First-principles data

Within r2SCAN, SrYPt4 in F-43m, cubic is found to have a unscreened plasma energy of free electrons of 4.65 eV, a lowest plasmon of 12.17 eV, a sunlight absorbed by an opaque piece of 40 %, a daylight through a 10 nm film of 23 % and a mean interband ε2 from 800 to 2500 nm of 34.
Within r2SCAN+rVV10, C16H30Al2N2O2 in P-1, triclinic is found to have an electron mass (at 27° from [101]) of 1.4 m_e, an electron mass (at 8° from [10−1]) of 5.5 m_e and an electron mass (at 2° from the normal to the ac plane) of 24 m_e.
Ti2RuCu in P4/mmm was studied in r2SCAN, where its nearest neighbours (Ti–Cu) equals 2.65 Å and its nearest neighbours (Ti–Ru) equals 2.65 Å.
Within HSE06, BiGaS3 in Ama2 is found to have a computed least direct gap of 2.51 eV, a computed band gap with spin-orbit coupling of 1.95 eV and a computed least direct gap with spin-orbit coupling of 2.08 eV.
Within HSE06, NaSeO2Cl in P2_1/m, monoclinic is found to have a computed least direct gap of 3.66 eV and a computed band gap with spin-orbit coupling of 3.51 eV.
Within r2SCAN, HoNiSn in Pnma, orthorhombic is found to have an electrons per atom (filled shells, Ho 5d) of 2.2, a band centre from the Fermi level (filled shells, Ho 5d) of -2.41 eV, an electrons per atom (filled shells, Ni 3d) of 8.9, a band centre from the Fermi level (filled shells, Ni 3d) of -1.72 eV, an electrons per atom (filled shells, Sn 5s) of 1.3 and a band centre from the Fermi level (filled shells, Sn 5s) of -7.92 eV.
Within r2SCAN, Fe2MnSn in I4mm (remark: metallic, and in good metals electrons carry most of the heat) is found to have a bulk over shear modulus of 2.36, a longitudinal sound speed of 4.67 km/s, a transverse sound speed of 2.43 km/s, a mean sound speed of 2.72 km/s, a Debye temperature of 331 K and a minimum lattice thermal conductivity of 0.89 W/(m K).
ordered Rb0.5Li0.5FeCl4 in C2/m, monoclinic was studied in r2SCAN+U+rVV10, where its computed least direct gap equals 2.68 eV.
Within r2SCAN shifted to the HSE06 gap, Na2YInO4 in P2/m, monoclinic is found to have a refractive index at 589 nm (perpendicular to the ab plane) of 1.82, a refractive index at 589 nm (along a) of 1.89 and a refractive index at 589 nm (along b) of 1.91.
Within r2SCAN+U, CaLaMnFeO6 in Pc is found to have a magnetisation of 0.82 T.
Within r2SCAN, Zr4NiBi2 in I4/mcm, tetragonal is found to have a states at Fermi level with spin-orbit coupling of 0.88 per eV per atom.
Within r2SCAN, Ba3CaSi2 in Ibam is found to have a computed band gap of 0.15 eV.
Within r2SCAN, CuMg2F6 in Cmce, orthorhombic is found to have an electron density of states mass of 32 m_e, an effective density of conduction states at 300 K of 4.6e+21 per cm³, a distance to the next conduction band of its spin of 0.00 eV, a distance to the conduction bottom of the other spin of 3.06 eV, a hole mass of 25 m_e and a hole density of states mass of 11 m_e.
BaMo2O2(P2O7)2 in P2_1/c, monoclinic was studied in r2SCAN+U, where its gap slope with pressure equals 16.2 meV/GPa, its computed gap slope with log volume equals -1.00 eV, its computed least direct gap slope with log volume equals -0.95 eV, its log moment slope with log volume equals 0.10 and its hydrostatic bulk modulus equals 61.5 GPa.
Rb3K3SnI8 in R-3m, rhombohedral was studied in r2SCAN+rVV10, where its mean Bader charge (Rb) equals 0.82 e, its mean Bader charge (K) equals 0.83 e, its mean Bader charge (Sn) equals 1.00 e and its mean Bader charge (I) equals -0.74 e.
Within r2SCAN, BaLa3In2 in Pm, monoclinic is found to have a nearest neighbours (La–In) of 3.21 Å, a nearest neighbours (La–La) of 3.42 Å and a nearest neighbours (Ba–In) of 3.58 Å.